Task: estimate the r2SCAN+rVV10 result for the reaction 1/2 F2(g) → F(surface) on F/Al(100) with 3.1 F atoms nm⁻² adsorbed on the originally clean surface (1.27 nm² supercell) (remark: this method missed its lab check; a rebuilt layer, which a real surface needn't reach).
Answer: integral reaction energy at this coverage, averaged from zero coverage -4.64 eV and average reaction energy from 0.8 per nm² to this coverage -4.73 eV

Q: What does HSE06//r2SCAN+rVV10 give for the reaction O(surface) + Cl2(g) → 2 Cl(surface) + 1/2 O2(g) on previously adsorbate-free (110) face of rutile-structure SnO2 in which 2 chlorine atoms take the place of each of 4.7 oxygen atoms per nm² (1.29 nm² supercell) (remark: not checked against measurements; sensitive to the slab's thickness)?
A: The integral reaction energy at this coverage, averaged from zero coverage is -0.76 eV.

Task: estimate the rev-vdW-DF2//r2SCAN+rVV10 result for the reaction 1/2 H2(g) → H(surface) on H/Ni(110) with 8.8 H atoms nm⁻² adsorbed on the originally clean surface (0.68 nm² supercell) (remark: r2SCAN+rVV10 missed its lab check; its electronic state is in doubt).
Answer: integral reaction energy at this coverage, averaged from zero coverage -0.42 eV and average reaction energy from 5.9 per nm² to this coverage -0.37 eV

Task: estimate the HSE06//r2SCAN+rVV10 result for the reaction S(surface) + H2O(g) → O(surface) + H2S(g) on ML-MoS2 with a substitutional O density of 2.9 nm⁻² on S sites (1.40 nm² supercell) (remark: not checked against measurements).
Answer: integral reaction energy at this coverage, averaged from zero coverage 1.44 eV and average reaction energy from 0.7 per nm² to this coverage 1.46 eV

Task: estimate the RPBE//r2SCAN+rVV10 result for the reaction HCl(g) → HCl(surface, split or whole) on hydroxylated monoclinic HfO2(-111), with 2.3 terminal OH and 2.3 bridging OH per nm², after adsorbing 6.1 HCl per nm² (1.31 nm² cell) (remark: not checked against measurements).
Answer: integral reaction energy at this coverage, averaged from zero coverage -0.62 eV and average reaction energy from 4.6 per nm² to this coverage -0.04 eV

Task: estimate the rev-vdW-DF2//r2SCAN+rVV10 result for the reaction OH(surface) + 1/2 Cl2(g) → Cl(surface) + 1/2 O2(g) + 1/2 H2(g) on α-cristobalite SiO2(101) carrying 4.9 Q3 silanols per nm², with 4.9 OH per nm² exchanged for Cl (1.63 nm² supercell) (remark: not checked against measurements).
Answer: integral reaction energy at this coverage, averaged from zero coverage 1.74 eV

Task: estimate the r2SCAN+rVV10 result for the reaction H(g) → H(surface) on initially bare Cu(111), after adsorbing 1.5 H per nm² (0.66 nm² cell) (remark: this method missed its lab check).
Answer: integral reaction energy at this coverage, averaged from zero coverage -2.70 eV

Q: What does r2SCAN+rVV10 give for the reaction N(surface) + 3 HF(g) → 3 F(surface) + NH3(g) on AlN(10-10), with one F on each top Al and one H on each top N, after replacing 1.1 N per nm² by 3 F each (0.93 nm² cell) (remark: not checked against measurements; a rebuilt layer, which a real surface needn't reach)?
A: The integral reaction energy at this coverage, averaged from zero coverage is -2.32 eV.